First-principles data

SG4 predicts that the NbRh(100) surface [Pmma] (13.6 Å film) (remark: doubtful: it includes the strain energy of another functional's geometry) has a surface energy σ of 2.54 J/m^2.
r2SCAN+D3(BJ) gives the NbSiY(100) surface [P4/nmm] (11.9 Å film) a surface energy σ of 2.14 J/m^2.
DFT-LDA predicts that the (11-20) surface of CaYPd4Al2 [P-6m2] (10.8 Å film) (remark: doubtful: it includes the strain energy of another functional's geometry) has a surface energy σ of 1.46 J/m^2.
DFT-LDA gives the (11-20) surface of CsTlTe [P3m1] (9.9 Å film) (remark: doubtful: it includes the strain energy of another functional's geometry) a surface energy σ of 0.23 J/m^2.
DFT (PBEsol) gives the (101) surface of Nb4NiAs [P4/mcc] (7.8 Å film) a surface energy σ of 2.28 J/m^2.
HSE06 hybrid DFT gives the BaH4Mg(110) surface [Cmcm] (7.9 Å film) a surface energy σ of 0.54 J/m^2.
PBEsol+D3 predicts that the Mg2SSe(110) surface [I-42d] (10.2 Å film) (remark: doubtful: it includes the strain energy of another functional's geometry) has a surface energy σ of 0.77 J/m^2.
WC predicts that the K2O4OsRb(100) surface [I-4m2] (12.7 Å film) (remark: doubtful: it includes the strain energy of another functional's geometry) has a surface energy σ of 0.49 J/m^2.
WC gives the AlAsGaSb(100) surface [Pmm2] (6.3 Å film) (remark: doubtful: it includes the strain energy of another functional's geometry) a surface energy σ of 0.73 J/m^2.
DFT-LDA predicts that the AuRbSe(100) surface [Cmcm] (10.1 Å film) (remark: doubtful: it includes the strain energy of another functional's geometry) has a surface energy σ of 0.30 J/m^2.
DFT (PBEsol) gives the CaO3Zr(11-20) surface [R3c] (11.3 Å film) a surface energy σ of 1.27 J/m^2.
vdW-DF-C09 predicts that the CoFe3Ni(110) surface [P4mm] (3.5 Å film) (remark: doubtful: it includes the strain energy of another functional's geometry) has a surface energy σ of 3.15 J/m^2.
WC gives the zinc blende ClLi(110) surface (15.4 Å film) (remark: doubtful: it includes the strain energy of another functional's geometry) a surface energy σ of 0.22 J/m^2.
PET-OMAD-S (machine-learned potential) predicts that the AlH4Na(101) surface [I41/a] (13.5 Å film) has a surface energy σ of 0.26 J/m^2.
DFT (PBEsol) gives the (110) surface of Cu2HfSe2Te [C2/m] (7.7 Å film) a surface energy σ of 0.58 J/m^2.
DFT-LDA predicts that the (001) surface of BeTlCl3 [C2/m] (10.5 Å film) (remark: doubtful: it includes the strain energy of another functional's geometry) has a surface energy σ of 0.12 J/m^2.
PET-OMat-S (machine-learned potential) predicts that the CaRh4Sn2Y(11-20) surface [P-6m2] (6.7 Å film) has a surface energy σ of 1.10 J/m^2.
PET-OMat-S (machine-learned potential) gives the AlFe3V2(101) surface [P4/mmm] (10.8 Å film) a surface energy σ of 2.85 J/m^2.
MS-B86bl predicts that the Ag2Te3(001) surface [Immm] (9.9 Å film) (remark: doubtful: it includes the strain energy of another functional's geometry) has a surface energy σ of 0.08 J/m^2.
HSE06 hybrid DFT gives the (100) surface of PtAgCu2 [I4/mmm] (6.0 Å film) (remark: doubtful: it includes the strain energy of another functional's geometry) a surface energy σ of 1.36 J/m^2.
DFT (PBEsol) gives the As2GaNi7(100) surface [I4/mmm] (5.4 Å film) (remark: doubtful: the cells may differ in a second way, such as a distortion that only some of them made, so their differences needn't come from the stated change) a surface energy σ of 1.77 J/m^2.
PET-OMAD-S (machine-learned potential) gives the AuCu2Rh(110) surface [P4/mmm] (3.9 Å film) a surface energy σ of 1.82 J/m^2.
WC predicts that the AsPd2Te(11-20) surface [P-6m2] (7.9 Å film) (remark: doubtful: it includes the strain energy of another functional's geometry) has a surface energy σ of 0.74 J/m^2.
DFT (PBEsol) gives the Ru3Ti2Zr(110) surface [P4/mmm] (8.8 Å film) a surface energy σ of 2.55 J/m^2.
HSE12s predicts that the Co2S2Sc7(010) surface [Imm2] (13.5 Å film) (remark: doubtful: it includes the strain energy of another functional's geometry) has a surface energy σ of 1.86 J/m^2.
MACE-MPA-0 (machine-learned potential) predicts that the CaSr3Zn2(110) surface [P4mm] (5.4 Å film) has a surface energy σ of 0.39 J/m^2.
r2SCAN+SOC gives the B2GeNb4Sn(11-20) surface [P-6m2] (4.9 Å film) (remark: doubtful: it includes the strain energy of another functional's geometry) a surface energy σ of 2.47 J/m^2.
LDA (VWN) gives the MgSbZr(001) surface [I4/mmm] (22.1 Å film) (remark: doubtful: it includes the strain energy of another functional's geometry) a surface energy σ of 0.68 J/m^2.
DFT (PBEsol) gives the ClCuI(010) surface [P-1] (11.7 Å film) a surface energy σ of 0.38 J/m^2.
r2SCAN+rVV10 predicts that the AlGaS2Se(010) surface [Cm] (5.6 Å film) (remark: doubtful: the cells may differ in a second way, such as a distortion that only some of them made, so their differences needn't come from the stated change) has a surface energy σ of 0.66 J/m^2.
DFT-LDA predicts that the (110) surface of Nb2IrPd [P4/mmm] (6.0 Å film) (remark: doubtful: it includes the strain energy of another functional's geometry) has a surface energy σ of 2.89 J/m^2.
vdW-DF-C09 predicts that the (010) surface of RbGeF2Cl [P21/m] (12.0 Å film) (remark: doubtful: it includes the strain energy of another functional's geometry) has a surface energy σ of 0.28 J/m^2.